First-principles data

With r2SCAN, we obtain for cubic C3Lu4 [I-43d] a magnetization M of 0.0 μB/atom.
Calculations on Mg2Nb2O7 [C2/m] with HSE06 yield a magnetization M of 0.0 μB/atom.
With r²SCAN+rVV10, we obtain for monoclinic BiO4Y [P2/c] a magnetization M of 0.0 μB/atom.
With r²SCAN+rVV10, we obtain for trigonal Ge2Te3 [P-31m] a magnetization M of 0.0 μB/atom.
Calculations on cubic Ba2CeO6Tc [Fm-3m] with PBEsol yield a magnetization M of 0.0 μB/atom.
With r2SCAN, we obtain for orthorhombic Ge2Ir3 [Pnma] a magnetization M of 0.0 μB/atom.
With OFR2, we obtain for hexagonal CoNi3 [P6_3/mmc] a magnetization M of 0.9 μB/atom. As measured, CoNi3 (Fm-3m) has a saturation moment per atom of 0.9 μB (extrapolated to 0 K and infinite field, magnetic induction).
With r²SCAN+U, we obtain for monoclinic F2Ni4O8PV [P2_1] a magnetization M of 0.0 μB/atom.